First-principles data

r²SCAN+D3(BJ) gives monoclinic TaNbS [P2_1/m, monoclinic] (2:2 superlattice) a mean nearest-neighbour (NN) distance of tantalum for a coordination number of 4 of 2.646 angstrom and a mean nearest-neighbour (NN) distance of niobium for a coordination number of 4 of 2.652 angstrom.